First-principles data

[r2SCAN molecular dynamics] rearranged form of fluorinated wurtzite ZnO(10-10), with F, recoil ejection of F from the surface, individual trajectory of fluorine recoiling perpendicularly outward from 1.93 Å below the slab's highest atom, initial kinetic energy 7.238 eV, 3 F–Zn bonds to the surface, 0 K, 1.34 nm² cell: outward normal displacement of F at t = 6.35 fs = 0.54 Å, outward normal displacement of F at t = 13.07 fs = 1.07 Å, outward normal displacement of F at t = 19.28 fs = 1.52 Å, outward normal displacement of F at t = 27.92 fs = 2.05 Å, outward normal displacement of F at t = 38.43 fs = 2.58 Å, outward normal displacement of F at t = 49.03 fs = 3.02 Å
[r2SCAN molecular dynamics] bare buckled-dimer Ge(100)-p(2×2) + F (15.6 nm⁻²), recoil ejection of F from the surface, PKA: outermost F with 1 F–Ge bond to the surface, E_PKA = 6.694 eV, direction: outward normal, cell: 1.28 nm², temperature: 0 K, one trajectory: outward normal displacement of F at t = 6.74 fs = 0.54 Å, outward normal displacement of F at t = 14.52 fs = 1.06 Å, outward normal displacement of F at t = 23.94 fs = 1.57 Å, outward normal displacement of F at t = 35.11 fs = 2.05 Å, outward normal displacement of F at t = 47.77 fs = 2.52 Å, outward normal displacement of F at t = 63.93 fs = 3.04 Å
[r2SCAN molecular dynamics] initially bare Mo(100), then modified (added F: 10.1 per nm²), recoil ejection of F from the surface, kick along the outward normal to the F atom, which has 2 F-Mo bonds to the surface and is outermost, 0.79 nm² cell at 0 K, one trajectory after a recoil of 5.968 eV: outward normal displacement of F at t = 7.12 fs = 0.54 Å, outward normal displacement of F at t = 15.32 fs = 1.07 Å, outward normal displacement of F at t = 23.57 fs = 1.51 Å, outward normal displacement of F at t = 35.72 fs = 2.04 Å, outward normal displacement of F at t = 50.2 fs = 2.57 Å, outward normal displacement of F at t = 63.61 fs = 3.02 Å